DFT results

cadmium magnesium zinc oxide Cd$_{2}$Mg$_{3}$ZnO$_{6}$ (space group P1) by PBEsol (remark: doubtful) -> hole mass (harmonic mean over directions) 0.820 m_e
Li$_{2}$BrClF$_{8}$ (space group P$\bar{4}$) by r2SCAN (remark: doubtful) -> hole mass (harmonic mean over directions) 5.617 m_e
Sr$_{2}$SnTe$_{3}$Se (space group Ama2) by r2SCAN (remark: doubtful) -> hole mass (harmonic mean over directions) 1.033 m_e
Bi3SbNb4O16 (space group P1) by r2SCAN (remark: doubtful) -> hole mass (harmonic mean over directions) 2.031 m_e
strontium aluminum vanadium oxide Sr$_{2}$AlVO$_{6}$ (space group Fm$\bar{3}$m) by OFR2 (remark: doubtful) -> hole mass (harmonic mean over directions) 1.081 m_e
Au$_{2}$HPS$_{4}$ (space group P1) by TASK -> hole mass (harmonic mean over directions) 1.050 m_e
Mg$_{2}$Hg$_{4}$Se$_{3}$S$_{3}$ (space group P1) by optB86b-vdW -> hole mass (harmonic mean over directions) 0.182 m_e
Na$_{4}$SeS (space group Pmmn), superlattice with a 2 + 2 repeat by r2SCAN+D3(BJ) -> hole mass (harmonic mean over directions) 1.538 m_e
lithium lanthanum aluminum oxide Li$_{2}$LaAlO$_{4}$ (space group I$\bar{4}$2m) by LDA (remark: doubtful) -> hole mass (harmonic mean over directions) 2.439 m_e
Na2BaSnO4 (space group I-42m) by r2SCAN+D3(BJ) -> hole mass (harmonic mean over directions) 1.672 m_e, highest zone-centre vibration of the computed cell 642.9 cm⁻¹
silver magnesium mercury fluoride Ag$_{2}$MgHgF$_{6}$ (space group R$\bar{3}$) by rev-vdW-DF2 (remark: doubtful) -> hole mass (harmonic mean over directions) 8.989 m_e
LuRhH6 (space group R-3m) by TASK -> hole mass (harmonic mean over directions) 0.257 m_e
sodium potassium iodide Na$_{4}$KI$_{5}$ (space group Immm) by mTASK -> hole mass (harmonic mean over directions) 1.258 m_e
YLuGe$_{2}$O$_{7}$ (space group C2) by PBEsol -> hole mass (harmonic mean over directions) 2.193 m_e, shear modulus (Hill average) 46.70 GPa, Young's modulus (Hill average) 125.1 GPa, Poisson's ratio (Hill average) 0.340, longitudinal speed of sound in a polycrystal 5.790 km/s, transverse speed of sound in a polycrystal 2.854 km/s
ScInN2 (space group P4mm) by SCAN -> hole mass (harmonic mean over directions) 0.687 m_e
cesium magnesium bismuth bromide CsMgBiBr$_{6}$ (space group P312) by PBEsol (remark: doubtful) -> hole mass (harmonic mean over directions) 5.615 m_e
titanium orthosilicate (space group F$\bar{4}$3m) by SCAN (remark: doubtful) -> hole mass (harmonic mean over directions) 1.646 m_e
Al$_{3}$BP$_{3}$Sb (space group Amm2) by r2SCAN+D3(BJ) -> hole mass (harmonic mean over directions) 0.284 m_e
strontium gallium scandium sulfide SrGaScS$_{4}$ (space group P4/nbm) by r2SCAN -> hole mass (harmonic mean over directions) 1.526 m_e
lithium yttrium sulfide LiYS$_{2}$ (space group R3m) by rSCAN -> hole mass (harmonic mean over directions) 0.639 m_e
cesium magnesium arsenide CsMg$_{4}$As$_{3}$ (space group P4/mmm) by r2SCAN -> hole mass (harmonic mean over directions) 1.023 m_e
SrCaAlNbO6 (space group F-43m) by r2SCAN (remark: doubtful) -> hole mass (harmonic mean over directions) 1.161 m_e
CdIn$_{2}$SiAs$_{4}$ (space group I$\bar{4}$2m) by r2SCAN+rVV10 -> hole mass (harmonic mean over directions) 0.132 m_e
indium gallium aluminum phosphide InGa$_{2}$Al$_{3}$P$_{6}$ (space group P$\bar{4}$m2) by PBEsol+D3 -> hole mass (harmonic mean over directions) 0.278 m_e
potassium cadmium phosphide KCdP (space group P$\bar{6}$m2) by LDA -> hole mass (harmonic mean over directions) 0.197 m_e
Ag$_{2}$ZnSiS$_{2}$Te$_{2}$ (space group C2) by r2SCAN (remark: doubtful) -> hole mass (harmonic mean over directions) 0.997 m_e
BaSbBiO$_{6}$ (space group P312) by PBEsol+U (remark: doubtful) -> hole mass (harmonic mean over directions) 4.358 m_e
LuIrF6 (space group R-3) by BLYP (remark: doubtful) -> hole mass (harmonic mean over directions) 4.259 m_e
LaH2I (space group P-3m1) by vdW-DF3-opt2 -> hole mass (harmonic mean over directions) 1.743 m_e
Ag$_{4}$Zn$_{2}$Si$_{2}$Se$_{3}$S$_{5}$ (space group P1) by r2SCAN -> hole mass (harmonic mean over directions) 0.742 m_e, shear modulus (Hill average) 19.32 GPa, Young's modulus (Hill average) 52.50 GPa, highest zone-centre vibration of the computed cell 506.9 cm⁻¹, energy of mixing from Ag2ZnSiS4 and Ag2ZnSiSe4 in the Pc structure 0.622 meV/atom, Poisson's ratio (Hill average) 0.359
ZnSiPSb (space group I2$_{1}$2$_{1}$2$_{1}$) by LDA -> hole mass (harmonic mean over directions) 0.172 m_e, shear modulus (Hill average) 43.54 GPa, Young's modulus (Hill average) 109.4 GPa, highest zone-centre vibration of the computed cell 429.1 cm⁻¹, Poisson's ratio (Hill average) 0.256, longitudinal speed of sound in a polycrystal 5.356 km/s
gold iridium oxide AuIrO$_{2}$ (space group P6$_{3}$/mmc) by N12 -> hole mass (harmonic mean over directions) 2.986 m_e, shear modulus (Hill average) 48.39 GPa, Young's modulus (Hill average) 133.6 GPa, elastic constant C11 262.0 GPa, elastic constant C12 123.9 GPa